With Boltzmann transport with scattering in proportion to the density of states (r2SCAN's bands fitted to HSE06's, with spin-orbit coupling), we obtain for cubic Ag$_3$Ge$_3$P$_6$Sn$_2$ (I$\bar{4}$3m, #217) (temperature: 300, bands: hse06, doping: 18) an n-type Seebeck coefficient S at 10¹⁸ cm⁻³ and 300 K (DOS-proportional scattering) of -387 uV/K and a p-type Seebeck coefficient S at 10¹⁸ cm⁻³ and 300 K (DOS-proportional scattering) of 643 uV/K.